NaHg₂AlS₄ (space group I-42m, #121); PET-OMat-S (machine-learned potential); lowest optical phonon at the zone centre (negative if imaginary): 15.60 cm⁻¹
TeP₂O₆F₂ (space group P-3, #147), +1% biaxial strain in the (0001) plane; SevenNet-l3i5+D3(BJ) (machine-learned potential); volume: 14.5 Å³ per atom